MFM capacitor at 0 V (ferroelectric: Pca21 Hf₀.₅Zr₀.₅O₂ (001), both electrodes: Si-terminated CoSi₂ (001)), 8 cation planes thick, ordered alloy, fluorite-type CoSi2 strained to fit the film, abrupt single-domain model, polarization counted from cubic fluorite, with 1/2 H added for each outermost cation at its top interface, polarized away from the top interface, at the interface that the polarization points away from by r2SCAN+rVV10 (remark: not checked against measurements; the electrode is strained by up to 5.1%) -> distance between the film's outermost cation plane and the first electrode plane 2.93 angstrom, buckling of the first electrode layer 0.09 angstrom, areal charge density σ of the nearer electrode half from Bader analysis 6.60 e/nm², Bader atomic charge averaged over the film's outermost H atoms -0.68 e, Bader atomic charge averaged over the film's outermost O atoms -1.49 e, greatest out-of-plane protrusion of the film's H atoms past its interfacial cation layer 1.46 angstrom
a-InGaZnO (In:Ga:Zn = 2:3:1), Ga atom (bonded to 4 O; 2.90 Å from the defect) at interstitial H (charge +1; as a hydroxyl; nearest metals Ga at 2.4 Å, Ga at 2.5 Å, Ga at 2.9 Å, Ga at 2.9 Å and In at 3.4 Å) by r²SCAN (remark: such values missed their lab check; a learned potential made the glass) -> ⁷¹Ga QCC (C_Q) 25.1 MHz, η_Q 0.86
H/Si(110) at a coverage of one H on every top-layer Si atom, etch step (*Si)(*SiH)2SiH + Br2(g) → (*SiH)2SiHBr + *SiBr (Br2 breaking the Si-Si back bond), lateral cell size: 1.25 nm² by r2SCAN+rVV10 -> ZPE correction to the reaction energy (separated reactants → product) 0.04 eV
hydroxylated monoclinic HfO₂ (1̄11) facet with 2.3 terminal OH and 2.3 μ-OH groups per nm², surface O atom (bonded to 3 Hf, and to Sn of the adsorbate; 1.3 Å below the adsorbate-free surface's top heavy atom) beside the adsorbed product of the step O-H* + Sn(NMe2)4 → O-Sn(NMe2)3* + HNMe2, coverage = 0.76/nm2 by r2SCAN on r2SCAN+rVV10 geometries (remark: the product may have lower forms) -> ground-state QTAIM charge of O -1.36 e, O Bader charge (core-hole state, incl. hole charge) -0.84 e
a-InGaZnO (In:Ga:Zn = 2:1:1), O atom (bonded to 1 In, 1 Ga and 1 Zn; 3.07 Å from the defect) at an O vacancy (charge +2; the missing O was bonded to 1 In, 2 Ga and 1 Zn; nearest metals In at 1.9 Å, Ga at 2.2 Å, Zn at 2.2 Å, Ga at 2.3 Å and Zn at 2.9 Å) by HSE06 on r2SCAN geometries (remark: such values missed their lab check; a learned potential made the glass) -> C_Q (e²qQ/h) of ¹⁷O -3.03 MHz
initially unpassivated 4H-SiC(112̄0) with 3.7 nm⁻² adsorbed O, removal of one surface atom as Si(g), in-plane supercell area: 1.07 nm2 by HSE06//r2SCAN+rVV10 (remark: not checked against measurements; a lower structure may exist; a rebuilt layer, which a real surface needn't reach; an upper bound) -> lowest removal energy found among the sites, with any ligands supplied by the surface 8.25 eV
monoclinic gallium sesquioxide, indium-vacancy pair (In_Ga–V_Ga), charge -1, spin 1, on the Ga site with 4 O at a mean 1.84 Å and the Ga site with 6 O at a mean 2.00 Å, about Cs symmetry, nucleus: In with 6 O at 2.08 to 2.23 Å, part of the defect, 3.51 Å from the atom with the most spin by HSE -> quadrupolar coupling constant C_Q of ¹¹⁵In 135 MHz, quadrupolar asymmetry parameter η_Q 0.36, net unpaired spin inside the atomic Voronoi polyhedron 0.000 electrons
amorphous Ga-Zn oxide (Ga:Zn = 5:1), O atom (bonded to 2 Ga and 1 Zn; 2.66 Å from the defect) at an O vacancy (charge 0; the missing O was bonded to 2 Ga and 1 Zn; nearest metals Ga at 1.2 Å, Ga at 1.6 Å, Zn at 2.5 Å, Ga at 3.1 Å and Ga at 3.3 Å) by LAK on r2SCAN geometries (remark: such values missed their lab check; a learned potential made the glass) -> C_Q (e²qQ/h) of ¹⁷O -2.71 MHz
amorphous In-Ga-Zn oxide (In:Ga:Zn = 1:4:1), O atom (bonded to 1 In, 1 Ga and 1 Zn at 1.80 to 2.20 Å), defect-free, quenched sample 6 by r²SCAN (remark: such values missed their lab check; a learned potential made the glass) -> C_Q (e²qQ/h) of ¹⁷O -3.93 MHz, η_Q 0.83
the gas-phase dissociation Sc(NMe2)3⁻ → Sc(NMe2)2 + NMe2⁻ by ωB97M-V//ωB97X-D3(BJ) (remark: not checked against measurements) -> D(0 K) 3.47 eV
GaSb (space group F-43m), Mg on Ga's site at the Ga core of the 30° Shockley partial, Burgers vector 1/6⟨112⟩, line along ⟨110⟩, glide plane (111), core structure: glide set, with its core atoms paired along the line, one defect per 17.3 Å of line by r²SCAN (remark: this method missed its lab check in Si; includes the potential of a charged line, which depends on the cell) -> dislocation binding energy of the defect with charge -1, positive if attractive 0.22 eV
glassy InGaZnO₄, reaction Zn-O + CH3OH → Zn-OCH3 + H-O of one molecule with one Zn-O bond, at one 1.99 Å bond picked for a low product, with the attacked Zn bonded to 5 O, and the leaving O to 1 Ga, 2 Zn and 1 In at angles of 88°, 104° and 137° to the bond by PBE0-D3(BJ) on r2SCAN+rVV10 geometries (remark: a learned potential made the glass; the molecule splits at another bond first; the attacked bond doesn't fully break) -> calculated cell bandgap at the Γ point after the reaction 3.41 eV